Simulation summary

compound  symmetry  case  functional  bismuth heat of solution [eV]  Bi dissolution enthalpy under solute-saturated conditions [eV]  lattice volume change per dissolved bismuth atom [Å³]
Hf2Ti2N3  C2/m  dilute Bi impurity  DFT (r2SCAN)  5.30  5.36  11.6